Task: estimate the HSE06 result for MoSn2Se6 in C2/m.
Answer: net magnetization 0.2 μB/atom

Task: estimate the PET-OMat-S (machine-learned potential) result for Fe$_2$SrSb$_2$ in P$\bar{3}$m1.
Answer: bulk modulus 47 GPa

Q: What does BEEF-vdW give for ZrCo3Si2 in P6/mmm (remark: without LO-TO splitting)?
A: The ω$_{max}$(Γ) is 482 cm⁻¹.

Task: estimate the DD-RSH-CAM result for AlGa$_3$N$_4$ in I$\bar{4}$2m ((001) plane strained biaxially by -1.2%).
Answer: calculated energy band gap 4.2 eV
Measurements on Al0.25Ga0.75N (alloy, amorphous) find an optical gap of 4.1 eV (film, from transmission cutoff near 300 nm, UV-visible transmission).